Computed values

Task: estimate the r2SCAN+rVV10 result for a free-standing (10-10) film of 10 cation layers cut from α (corundum, R-3c) Ga2O3 (indexed on a 5.0 × 5.0 × 13.4 Å cell, with 3 H2O taken up on each face per 67 Å² cell) (remark: not checked against measurements).
Answer: cation layer 1 effective coordination number (layers numbered from the surface, mean of top and bottom) 4.9, cation layer 2 effective coordination number (layers numbered from the surface, mean of top and bottom) 5.4, cation layer 3 effective coordination number (layers numbered from the surface, mean of top and bottom) 5.5, cation layer 4 effective coordination number (layers numbered from the surface, mean of top and bottom) 5.7 and cation layer 5 effective coordination number (layers numbered from the surface, mean of top and bottom) 5.7

Q: What does r2SCAN+rVV10 give for a free-standing (01-11) film of 6 cation layers cut from hexagonal (P-3m1) La2O3 (indexed on a 3.9 × 3.9 × 6.1 Å cell, 2×1 cell, with 1 × (O replaced by 2 Cl) on each face per 55 Å² cell) (remark: not checked against measurements)?
A: The cation layer 1 effective coordination number (layers numbered from the surface, mean of top and bottom) is 5.5, the cation layer 2 effective coordination number (layers numbered from the surface, mean of top and bottom) is 5.9 and the cation layer 3 effective coordination number (layers numbered from the surface, mean of top and bottom) is 5.9.

Q: What does r2SCAN+rVV10 give for a substrate-free ZrO<sub>2</sub> film 12 cation layers thick, cut parallel to the (210) plane of the antipolar Pbca crystal (indices in the a, b, c = 10.1, 5.3, 5.1 Å setting, adsorbate-free) (remark: not checked against measurements)?
A: The cation layer 1 effective coordination number (layers numbered from the surface, mean of top and bottom) is 5.3, the cation layer 2 effective coordination number (layers numbered from the surface, mean of top and bottom) is 6.7, the cation layer 3 effective coordination number (layers numbered from the surface, mean of top and bottom) is 6.9, the cation layer 4 effective coordination number (layers numbered from the surface, mean of top and bottom) is 6.8, the cation layer 5 effective coordination number (layers numbered from the surface, mean of top and bottom) is 6.9 and the cation layer 6 effective coordination number (layers numbered from the surface, mean of top and bottom) is 6.8.